Calculated properties

formula	space group	case	functional	remark	result
gas-phase reaction GaMe2(OiPr) + NH3 → GaMe2(NH2) + iPrOH	-	-	transition-state theory on ωB97M(2)//PBE0-D3(BJ)	not checked against measurements; the saddle lies below the separated products; the reactants first form a complex; the barrier from the reactants' complex may be much higher	log10 of the pseudo-first-order rate coefficient (s⁻¹) at 200 °C under 100 Pa of the co-reactant 3.2; log10 of the pseudo-first-order rate coefficient (s⁻¹) at 300 °C under 100 Pa of the co-reactant 3.0; log10 of the pseudo-first-order rate coefficient (s⁻¹) at 400 °C under 100 Pa of the co-reactant 2.9
adsorbate-free CoO(100)	-	reaction Co* + Hhfac(g) → Co(hfac)* + H* (on O) at a top Co atom (originally bonded to 5 O), cell area 1.42 nm²	r²SCAN+rVV10	not checked against measurements	reaction energy of the ligand uptake step -2.03 eV
substrate-free Hf₀.₅Zr₀.₅O₂ film with a thickness of 6 cation layers, cut parallel to the (010) plane of the polar Pca21 crystal	-	polar axis along c, alternating Hf/Zr layers, 1 extra O per 27 Å² on each face, bound as peroxide	PBEsol on r²SCAN+rVV10 geometries	not checked against measurements	surface energy σ (mean of both faces, relative to the crystal and free O2 at 0 K) 1.86 J/m²; excess energy over the bulk monoclinic (P21/c) polymorph and free O₂ molecules at 0 K 569.6 meV per cation; ΔE_bulk of the parent phase relative to the m-phase (P21/c) 55.2 meV per cation; reaction energy per O added to the bare film as a peroxide from O₂ (negative if favourable) 0.094 eV; magnitude of the vacuum-level step across the film 0.09 eV
amorphous indium gallium zinc oxide with an atomic ratio of In:Ga:Zn = 1:1:4	-	Zn atom (bonded to 4 O at 1.92 to 2.03 Å), undefected host, quenched structure no. 4	HSE06 on r²SCAN geometries	such values missed their lab check; a learned potential made the glass	⁶⁷Zn quadrupole coupling C_Q (eQV_zz/h) 21.5 MHz
wurtzite GaN with Lu on 4.17% of the cation sites	-	stress-free, one quasi-random Ga46Lu2N48 cell	PBEsol	not checked against measurements	a 3.203 Å; lattice constant c 5.204 Å
thermal ALD of CoSi2 on Si-terminated CoSi2(111) from Co(CH2CHCH2)(CO)3, then SiCl4, then H2	-	doses: 10 Pa for 2 s then 100 Pa for 10 s then 100 Pa for 10 s, with 5 s purges	a mean-field microkinetic model on r²SCAN+rVV10//rev-vdW-DF2 (worse than guessing on published processes)	this model missed its lab check; growth from the precursor alone may be false; the model has no sink for the precursor's carbon, so any that stays limits growth; self-limited growth, off the film's composition, with solid SiO2 favoured; not yet steady	net Co growth per cycle at 300 °C 0.19 atoms/nm²; net Si growth per cycle at 300 °C 0.00 atoms/nm²
t-Hf₀.₅Zr₀.₅O₂ (space group P42/nmc) with uncompensated vacancies on 1.56% of the O sublattice	-	epitaxially strained to the (111) plane of the polar phase at -2% biaxial strain, in its own lowest-energy orientation, single Hf₁₆Zr₁₆O₆₃ SQS	r2SCAN	not checked against measurements; the tetragonal cell is distorted, and is tetragonal only on average	orientationally averaged ε∞ 4.94
an extra Al atom in amorphous MgSiO3	-	charge +3, mean over cells	HSE06 on r²SCAN geometries	not checked against measurements; a learned potential made the glass; a lower path may be missing	Em (10 Å, from lowest-energy site) 4.09 eV
gas-phase dissociative ionization e⁻ + CrMe2 → CrMe + CH3⁺ + 2 e⁻	-	-	ωB97M-V//ωB97X-D3(BJ)	not checked against measurements	thermochemical threshold Eth(0 K) 11.80 eV
8-formula-unit anatase TiO₂ cell containing 2 Pb_Ti and 2 oxygen vacancies (V_O)	-	most stable configuration found, cell and ions fully relaxed, P-1 symmetry, ideal anatase axes (a ≤ b)	PBEsol	not checked against measurements; the anatase cell is probably only metastable	average titanium Born charge along a 5.19 e; site-averaged b-axis Born effective charge of titanium 4.75 e; mean cc component of the Born effective charge tensor of Ti 5.51 e; average lead Born charge along a 3.51 e; site-averaged b-axis Born effective charge of lead 3.00 e; mean cc component of the Born effective charge tensor of Pb 3.53 e
M-phase (P21/c) HfO₂ (001) film with 6 layers of metal ions and vacuum on both sides	-	surface loading of 3 H₂O for every 26 Å² of each face	LDA on r²SCAN+rVV10 geometries	not checked against measurements	excess energy over the bulk monoclinic (P21/c) polymorph and free H₂O molecules at 0 K -291.3 meV per cation
amorphous MoO3 with 4.1 OH per nm² (a model of molybdenum's native oxide)	-	reaction Ru(tmm)(CO)3 → Ru(tmm)(CO)2* + CO (Ru(tmm)(CO)3 = tricarbonyl(trimethylenemethane)ruthenium) at a full inhibitor layer of acetic acid (bound by AcOH + OH* → C2H3O2* + H2O; 4.1 per nm²), 1.46 nm² cell	optB88-vdW//r²SCAN+rVV10	not checked against measurements; a structure isn't fully relaxed; one patch of a glass that a learned potential made; the reference layer relaxed to a lower form	ΔE_rxn (separated reactants → adsorbed products) 0.30 eV; energy of the separated products relative to the separated reactants 0.52 eV
metal-ferroelectric-metal stack of (001)-oriented P4mm PbTiO₃ and Al(001) electrodes at zero bias	-	17 cation planes thick, ending in TiO2, fcc Al strained to fit the film, abrupt single-domain model, planes counted from the interface that the polarization points away from	r²SCAN+rVV10	not checked against measurements	mean cation Bader charge q_Bader in cation plane 7 2.28 e; mean cation Bader charge q_Bader in cation plane 8 1.43 e; mean cation Bader charge q_Bader in cation plane 9 2.28 e; mean cation Bader charge q_Bader in cation plane 10 1.43 e; mean cation Bader charge q_Bader in cation plane 11 2.28 e; mean cation Bader charge q_Bader in cation plane 12 1.43 e
MgO	Fm-3m	Sb on Mg's site, charge +3, no free-carrier scattering, 1e20 defects/cm³	PBEsol (partly with r²SCAN force constants) + T-matrix and Boltzmann transport	the same calculation in r2SCAN missed its lab check on dopants that give free carriers; the defect's scattering is probably a little low	average phonon-defect scattering rate at 2 THz 2.6 ns⁻¹; average phonon-defect scattering rate at 3 THz 20 ns⁻¹; average phonon-defect scattering rate at 4 THz 160 ns⁻¹; average phonon-defect scattering rate at 6 THz 160 ns⁻¹; average phonon-defect scattering rate at 8 THz 160 ns⁻¹; average phonon-defect scattering rate at 12 THz 240 ns⁻¹
otherwise H-covered 4H-SiC(11-20)	-	band of the Si-H stretch of SiH bonded to three C (the higher in wavenumber of 2 such; 2 modes per cell) at the reacting site after the step SiH4(g) → SiH3* + H* (at two bonded surface atoms (bare Si and bare C)), 1.1 nm² cell	r²SCAN+rVV10	not checked against measurements; the product may have lower forms	absolute IR intensity A per cell (E-field perpendicular to the surface) 15 km/mol
amorphous Si₂N₂O surface with 1.7 NH₂/nm², 3.4 OH/nm² and 3.4 NH/nm²	-	etch step (*NH)2(*O)Si(OH) + HF(g) → (*NH)(*O)SiF(OH) + *NH2 (HF breaking the Si-N back bond), Si site with initial bond lengths Si-O 1.62, 1.66 Å and Si-N 1.70, 1.73 Å, breaking the 1.73 Å bond, 1.18 nm² cell	r²SCAN+rVV10	not checked against measurements; one patch of a glass that a learned potential made; one site of one small amorphous model; the surface is metastable, as it has a lower form	adsorption energy E_ads before reaction (negative = exothermic) -0.88 eV; relative energy of the product at the best site found (separated reactants as zero) -1.30 eV
an isolated pair of neutral Cu and Sb atoms	-	lowest electronic state found, spin-unrestricted	scalar-relativistic r²SCAN	-	⟨S**2⟩ at r = 1.3 Å 2.01; ⟨S**2⟩ at r = 1.4 Å 2.01; ⟨S**2⟩ at r = 1.5 Å 2.01; ⟨S**2⟩ at r = 1.6 Å 2.01; ⟨S**2⟩ at r = 1.8 Å 2.01; ⟨S**2⟩ at r = 2 Å 2.01
clean Pt(111)	-	reaction Hf(NMe2)4 → C8H23HfN4* + H* (by C-H scission; Hf(NMe2)4 = tetrakis(dimethylamido)hafnium) at a full inhibitor layer of (dimethylamino)trimethylsilane (bound by SiMe3(NMe2) → SiC5H14N* + ½ H2; 1.8 per nm²), less one molecule per cell,, supercell area of 1.67 nm²	rev-vdW-DF2//r²SCAN+rVV10	not checked against measurements	ETS relative to the separated reactants -1.91 eV; barrier height measured from the adsorbed state 0.72 eV; shift of the transition-state energy by the inhibitor, inhibited less uninhibited surface, each at its best site 0.85 eV; ΔE_rxn (separated reactants → adsorbed products) -2.67 eV
F on O's site in amorphous InGaZnO4 of low density (4.75 g/cm³)	-	Fermi level at the conduction band minimum, against ½F2 and ½O2	HSE06	a learned potential made the glass; not checked against measurements	standard deviation of the formation energy over sites, charge state +1 0.28 eV
a-InZnO (In:Zn = 1:1)	-	O atom (neighbours Zn at 1.97 Å (which has 4 O), Zn at 2.04 Å (4 O), In at 2.09 Å (5 O), In at 2.18 Å (6 O); 2.69 Å from the defect) at an O vacancy holding one H (charge +1; as H on metal; the missing O was bonded to 2 In and 1 Zn; nearest metals In at 2.0 Å, Zn at 2.1 Å, In at 2.2 Å, In at 3.1 Å and Zn at 3.7 Å)	r²SCAN ΔSCF	not checked against measurements; a learned potential made the glass; without the cell's charged background, about 0.2 eV higher per unit of positive charge	ΔEB(O 1s) with respect to the pristine-film O average -0.14 eV
SiCl2SiCl3 adsorbed on Co/Si-terminated CoSi(100)	-	-	rev-vdW-DF2	an adsorbate has partly split	nearest surface Co distance from adsorbate Si 2.21 Å; shortest Si_ads–Si_surf distance 2.77 Å; nearest surface Co distance from adsorbate Cl 2.42 Å; nearest surface Si distance from adsorbate Cl 2.51 Å; maximum Cl-Si bond length within the adsorbate 2.27 Å; Si–Si bond length in the adsorbate 2.92 Å
2H-molybdenum diselenide	P6₃/mmc	Nb_Mo defect, optimal growth conditions for doping, Nb at -1.6 eV and Mo at -0.85 eV on a chemical-potential scale where the pure elements are 0	r²SCAN+rVV10 with HSE06 band edges	not checked against measurements	formation energy at the VBM for charge state -1 0.36 eV; formation energy (EF = Eg/2) -0.34 eV
H-terminated Si(001)-(2×1) except at the reaction site	-	reaction Ge2H6(g) → GeH3* + GeH3* (dissociative adsorption) at neighbouring atoms of two dimers in one row (bare Si and bare Si), surface supercell of 2.36 nm²	HSE06-D3(BJ)//r²SCAN+rVV10	r2SCAN+rVV10 missed its lab check on barriers; a lower path may exist	ΔE‡ (from the adsorbed state) 0.55 eV; ETS relative to separated reactants -0.11 eV; reverse reaction barrier 2.87 eV; overall energy barrier (largest rise from any state to a later one) 0.55 eV
an O vacancy near the interface of amorphous HfO2 on amorphous In3GaZn2O8	-	1.2 Å into the amorphous HfO2 from interface 2, at a site bonded to 3 Hf, Fermi level at the VBM of amorphous In3GaZn2O8, against O2 molecules	HISS	one site in one model; the defect moves or rebonds away from this site; a lower structure may be missing; not checked against measurements	formation energy (q = +2) -3.44 eV